formula  case  method  remark  result
clean (110) surface of molybdenum  reaction SiMe2(nOct)(NMe2) → SiMe2(nOct)* + NMe2* (SiMe2(nOct)(NMe2) = (dimethylamino)dimethyl(octyl)silane), lateral cell area: 1.54 nm²  r2SCAN+rVV10  crowded by its periodic images  d$_{TS}$(Si–N) of the bond cleaved in the reaction 2.17 Å; TS imaginary frequency (lower bound) 93 cm-1
Ru(PF$_3$)$_3$* → Ru(PF$_3$)$_2$* + PF$_3$* on Ru(0001)  -  optB88-vdW//rev-vdW-DF2  the same calculation in rev-vdW-DF2 missed its lab check; an earlier saddle may be higher  activation energy (E$_a$) relative to the adsorbed reactant state 0.40 eV
In$_2$O$_3$ in the amorphous state  In atom (neighbours O at 2.05, 2.08, 2.12 and 2.33 Å; nearest metal In at 3.26 Å; 2.1 Å from the defect) with the most spin in its sphere at an O vacancy holding one H (charge 0; as H on metal; the missing O was bonded to 3 In; nearest metals In at 1.6 Å, In at 2.1 Å, In at 2.4 Å, In at 3.1 Å and In at 3.8 Å)  r2SCAN meta-GGA  not checked against measurements; a learned potential made the glass; this method's Ga and In couplings were 30 to 70% too small in two measured radicals; the isotropic part lacks core polarization; this form is never the stable one in HSE06  ¹¹⁵In isotropic hyperfine coupling constant 1600 MHz; ¹¹⁵In hyperfine coupling tensor principal component (smallest in magnitude) 1539 MHz; intermediate-magnitude principal value of the ¹¹⁵In hyperfine tensor 1540 MHz; ¹¹⁵In HFCC (largest-magnitude principal component) 1723 MHz
CH$_3$O adlayer on the Si-terminated ZrSi$_2$(021) surface (c < a < b)  simulation cell of 0.92 nm² in the surface plane  optB88-vdW//rev-vdW-DF2  not checked against measurements; the surface itself rearranges  integral formation energy per adsorbate at 6.6 nm⁻² coverage, vs. CH$_4$(g), H$_2$O(g) and H$_2$(g) -0.26 eV; integral formation energy per adsorbate at 7.6 nm⁻² coverage, vs. CH$_4$(g), H$_2$O(g) and H$_2$(g) -0.20 eV; integral formation energy per adsorbate at 8.7 nm⁻² coverage, vs. CH$_4$(g), H$_2$O(g) and H$_2$(g) -0.13 eV; integral formation energy per adsorbate at 9.8 nm⁻² coverage, vs. CH$_4$(g), H$_2$O(g) and H$_2$(g) -0.05 eV; integral formation energy per adsorbate at 10.9 nm⁻² coverage, vs. CH$_4$(g), H$_2$O(g) and H$_2$(g) 0.11 eV